DFT results

* Sr2PbSnSe4 in P2/m: r²SCAN+rVV10 shifted to the HSE06 gap n_∞ 2.83, optical permittivity ε_opt 7.99, refractive index at 589 nm 3.19, long-wavelength birefringence 0.047, birefringence at 589 nm 0.091, direct absorption onset at α = 1 μm⁻¹ 2.22 eV
* Na4Cd3PuO8 in R-3m: r²SCAN shifted to the HSE06 gap n_∞ 2.03, optical permittivity ε_opt 4.13, refractive index at 589 nm 2.16, long-wavelength birefringence 0.130, birefringence at 589 nm 0.196, direct absorption onset at α = 1 μm⁻¹ 2.66 eV
* CuFeV2O7 in C2: r²SCAN+U shifted to the HSE06 gap n_∞ 2.72, optical permittivity ε_opt 7.40, refractive index at 589 nm 2.83, long-wavelength birefringence 0.619, birefringence at 589 nm 0.848, direct absorption onset at α = 1 μm⁻¹ 1.39 eV
* AgHI in C2/m: r²SCAN shifted to the HSE06 gap+SOC n_∞ 2.04, optical permittivity ε_opt 4.18, refractive index at 589 nm 2.13, long-wavelength birefringence 0.069, birefringence at 589 nm 0.074, ν_d 15